| Formula | Symmetry | Case | Functional | Remark | Result |
|---|---|---|---|---|---|
| Mo₂VNbSe₈ | Pmm2, #25 | - | r2SCAN+D3(BJ) | - | density of states within about 0.4 eV of the Fermi energy 0.406 states/eV per atom; spin polarization P close to the Fermi level -19.18 %; highest spin moment of any atom 0.905 μB |
| SnIn₂CdO₆ | R3, #146 | +3% strain along the [11̄00] axis, no transverse cell relaxation | GGA-PBEsol | doubtful | relative permittivity ε_r (electronic contribution, averaged over directions) 5.376; isotropically averaged refractive index n(λ → ∞) 2.319 |
| Ru₃WTa₂ | Amm2, #38 | - | GGA-PBEsol | - | softest optical mode frequency at q = 0 (negative if unstable) 85.03 cm-1 |
| GaNa₂LuS₄ | I4̄, #82 | - | r²SCAN | without LO-TO splitting | maximum zone-center phonon frequency (no LO-TO splitting) 355 cm-1 |